Computed values

Ga6PdY2 [P-3m1] by r2SCAN => unscreened free-carrier plasma energy ħω_p 4.27 eV, unscreened plasma energy (minimum over polarisation directions) 3.86 eV, lowest plasmon excitation energy 14.28 eV, plasmonic FOM (−Re ε/Im ε) at 633 nm 0.23, absorptance averaged over the solar spectrum in the opaque limit 36 %, light transmittance τv of a 10 nm layer 20 %
C10H8AuCl2N3O3 [C2/c] by r²SCAN + spin-orbit coupling => r2SCAN Eg w/ SOC 1.34 eV
K3Nb3Si2O13 [P-62c] by r²SCAN + spin-orbit coupling => r2SCAN Eg w/ SOC 2.75 eV
C9H10BrNO [Cc] by HSE06 => calculated minimum direct band gap 4.10 eV, calculated E_gap with SO coupling 4.09 eV
ZnPdTb [P-62m] by r2SCAN => spectral width of the hyperbolic regime 0.00 eV, interband ε2 averaged over 800–2500 nm 45
KAs2F7 [P21/c] by r²SCAN+rVV10 => volume 15.4 Å3/atom
SrMgRhCu [R3m] by r2SCAN => unscreened free-carrier plasma energy ħω_p 4.45 eV, unscreened plasma energy (minimum over polarisation directions) 3.30 eV, lowest plasmon excitation energy 6.29 eV, plasmonic FOM (−Re ε/Im ε) at 633 nm 0.18, absorptance averaged over the solar spectrum in the opaque limit 43 %, light transmittance τv of a 10 nm layer 35 %
PdCaO3 [P21/m] by r2SCAN => electron effective mass m* 2.70 m_0